Simulation summary

NaBiF4 (space group P4/mmm) / r2SCAN / m*_DOS (electrons): 0.53 m₀ / Nc at room temperature: 9.7e+18 cm⁻³ / energy separation between the two lowest conduction bands: 3.16 eV / hole effective mass: 3.6 m₀ / m*_DOS,h: 6.8 m₀ / NV (300 K): 4.5e+20 cm⁻³
LaPdAgGe2 (space group I-4m2) / r2SCAN / La-5d N(EF) per eV per La atom: 0.52 / La-4f N(EF) per eV per La atom: 0.089 / Pd-4d N(EF) per eV per Pd atom: 0.25 / Ag-4d N(EF) per eV per Ag atom: 0.075 / Ge-4s N(EF) per eV per Ge atom: 0.041 / Ge-4p N(EF) per eV per Ge atom: 0.33
Pr4Si3S12 (space group R3c) / r2SCAN / effective mass of holes in the a–b plane: 3.0 m₀ / c-axis hole mass mh,c: 2.3 m₀
GeTeSe (space group C2/m) / r2SCAN+rVV10 / mean Bader charge on germanium atoms: 0.68 e / mean Bader charge on tellurium atoms: -0.14 e / mean Bader charge on selenium atoms: -0.54 e
Ni3InSnS2 (space group R-3m) / r2SCAN / intensity reflection coefficient at 450 nm: 37 % / intensity reflection coefficient at 550 nm: 43 % / intensity reflection coefficient at 633 nm: 46 % / intensity reflection coefficient at 650 nm: 46 %
La8Cu2In (space group C2/m) / r2SCAN / perceptual lightness L*: 85 / a* coordinate in CIELAB color space: -2 / CIE 1976 b* coordinate: 4 / CIELAB chroma: 4
VCr2 (space group I4/mmm) / r2SCAN / ε′(633 nm): 23 / Im(ε) at 633 nm: 26
HgWCl6 (space group C2/m) / r2SCAN+U+rVV10 / Hg 5d electron count per atom (filled states): 10 / band center ε_5d − E_VBM of occupied Hg states: -6.29 eV / W 5d electron count per atom (filled states): 4.3 / Cl 3p electron count per atom (filled states): 5.4 / band center ε_3p − E_VBM of occupied Cl states: -3.34 eV